| Formula | Space group | System | Functional | Result |
|---|---|---|---|---|
| 2H-WTe2 | P63/mmc | Au substituting for W, 1 in 8 | r²SCAN+rVV10 | a 3.536 Å; unit cell dimension c 14.55 Å; ⟨d⟩ from the doped site to its 6 NNs 2.921 Å; volume change per atom 2.653 % |
| CoPt2Cu | - | (110) film, about 8 Å thick, with Al for the outermost Co | GGA-PBEsol | ⟨d_NN⟩ 2.554 Å; thickness t measured between outermost atomic centres 5.773 Å; substituent–host nearest-neighbor distance in the film 2.540 Å |